First-principles data

DFT (r2SCAN) predicts that Hf on Al's site next to Si on Al's site in θ-Al2O3 (C2/m) (charge -1, Cs symmetry) has a mean distance from Si to 3 O neighbours (for the defect's Si) of 1.724 Å and a net spin moment of 1 μB.
HSE06 at r2SCAN's lattice predicts that Si on Hf's site in monoclinic HfO2 (P21/c) (charge -1, C1 symmetry) has a mean distance from Si to 3 O neighbours (for the defect's Si) of 1.675 Å.